DFT results

BaSrTi2O6 (space group R3m), Zr substituting for Ti (site 1 of 2), 1 in 6 / GGA-PBEsol / lattice parameter a: 5.627 Å / c-axis lattice parameter: 13.80 Å / mean dopant–neighbour distance over the 6 closest atoms: 2.073 Å / volume change per atom: 2.235 %
RuCo₄(001) surface (space group C2/m, monoclinic), thickness t = 10.5 Å / GGA-PBEsol / surface formation energy: 3.1 J/m^2
tantalum diselenide, Sb_Ta center in a sheet, x_Sb = 8.33% / GGA-PBE / distance between the outermost atomic planes: 3.444 Å / mean dopant–neighbour distance over the 6 closest atoms: 2.812 Å / areal strain based on area per atom: 2.064 %
L10 NiPd (space group P4/mmm), (110) surface, 5.7 Å film / MEAM (force field) / surface formation energy: 1.7 J/m^2
ReMoO₆ (space group P4mm, tetragonal), Nb_Mo center, 1/4 substitution / GGA-PBEsol (remark: doubtful) / ΔE_sub: -1.6 eV
Hg₄ZnCdTe₆ (space group C2, monoclinic) / GGA-PBEsol / orientationally averaged effective hole mass (harmonic average): 0.431 m₀ / ΔH_mix relative to Hg₂ZnTe₃ (C2) and Hg₂CdTe₃ (C2): 0.104 meV/atom
zinc-blende gallium(III) phosphide(110) surface (space group F-43m, cubic), thickness t = 7.8 Å / HSE06@PBE / calculated Eg^dir: 2.615 eV [observed: bulk GaP (F-43m): smallest direct gap 2.74 eV (gap at the Γ point)]
InGaAl₂O₆ (space group R3, rhombohedral), neutral Oᵢ center, 40-atom simulation cell, with respect to the elemental phases / r²SCAN (remark: doubtful: it includes the strain energy of another functional's geometry) / E_form: 2.6 eV
Pd₄Ni₂Sn₃ (space group Amm2, orthorhombic) / GGA-PBEsol / atomic volume: 16 Å³/atom
TaMoS₂Se₂ (space group P-6m2, hexagonal), Te_Se center, 1/8 substitution / PBE+D3(BJ) (remark: doubtful) / average DOS within approximately ±0.4 eV of the Fermi level: 0.410 states/eV per atom
GaVTe₄ (space group P2/m, monoclinic) / PBE+D3(BJ) / average DOS within approximately ±0.4 eV of the Fermi level: 0.588 states/eV per atom / maximum spin magnetic moment on a single atom: 1.148 Bohr magnetons
YSc5N6 (space group P-3m1), neutral Sc vacancy (site 3 of 3), 36-atom cell, from the pure elements / PET-OMAD-S (machine-learned potential) / E_form: 9.7 eV
Mg₂TiGeO₆ (space group R3, rhombohedral), neutral Geᵢ center, 40-atom simulation cell, with respect to the elemental phases / LDA (remark: doubtful: it includes the strain energy of another functional's geometry) / E_form: 4.6 eV
GaAl₂P₃ (space group P3m1, trigonal), Si_P center (next to 1 Al and 3 Ga), x_Si = 8.33% / r²SCAN (remark: doubtful: the moment doesn't fit the electron count, so bands are partly filled on this k-mesh) / net spin magnetisation per cell: 0.555 Bohr magnetons / maximum spin magnetic moment on a single atom: 0.088 Bohr magnetons
PdSe (space group P-3m1), neutral Se-on-Pd antisite, 36-atom cell, Se-rich / GGA-PBEsol / E_form: 0.9 eV
BaFe₂PAs(100) surface (space group I4mm, tetragonal), thickness t = 7.7 Å / WC (remark: doubtful) / average DOS within approximately ±0.2 eV of the Fermi level: 1.521 states/eV per atom
AlIn₂Ga₂P₅ (space group I-4m2, tetragonal), Ge_P center (next to 4 In), 1/25 substitution / GGA-PBE / lattice parameter a: 4.007 Å / c-axis lattice parameter: 28.79 Å / mean dopant–neighbour distance over the 4 closest atoms: 2.585 Å / volume change per atom: 0.512 %
ordered WSe₁.₅S₀.₅ (space group Cm, monoclinic) / GLLB-SC (remark: doubtful) / conduction-band effective mass: 0.47 m₀
ordered Ge₀.₅Si₀.₅O₂ (space group Pmmm, orthorhombic), Fe_Ge center (site 1 of 2), x_Fe = 25% / r²SCAN / net spin magnetisation per cell: 2 Bohr magnetons / maximum spin magnetic moment on a single atom: 1.683 Bohr magnetons
NbMoS₂Se₂ (space group P-6m2, hexagonal), P_S center, 1/8 substitution / PET-OMat-S (machine-learned potential) (remark: doubtful: it includes the strain energy of another functional's geometry) / ΔE_sub: 1.8 eV
Fe2CoNi (space group P4/mmm), (110) surface, 5.1 Å film / LDA / surface formation energy: 3.2 J/m^2
Cd₃Se₂Te (space group P3m1, trigonal) / LDA / calculated band-gap energy: 0.0 eV
Ta₃Ti (space group Fm-3m, cubic), neutral Hᵢ center, Ti-rich limit, 32-atom supercell / r²SCAN (remark: doubtful: it includes the strain energy of another functional's geometry) / E_form: -0.6 eV
rock-salt erbium arsenide(110) surface, thickness t = 4.0 Å / GGA-PBEsol (remark: not the ground state) / magnetic moment per atom: 1.5 Bohr magnetons per atom